Calculated properties

ωB97M-V/SMD//B3LYP-D4 with no outer waters run on aqueous [Mn(OH)3(H2O)3], octahedral, quintet finished: smallest Mn–O(hydroxide) Wiberg bond index (WBI) = 0.52, greatest Wiberg bond index from Mn to a hydroxido ligand = 0.58, min. Mn–O(aqua) Wiberg bond order (WBO) = 0.12, maximum manganese–water bond order (Wiberg) = 0.20